We ran PBEsol on a neutral Hg vacancy (site 2 of 2) in Cd4Hg2SSe5 (R3) (24-atom cell, from the pure elements) and found that its formation energy is 2.47 eV.
We ran MS-PBEl on neutral antisite Hg on the Cd sublattice (next to 3 S and 1 Te) in ordered Cd0.8Hg0.2S0.6Te0.4 (Cm) (30-atom cell, from the pure elements) (remark: doubtful: it includes the strain energy of another functional's geometry) and found that its formation energy is 0.88 eV.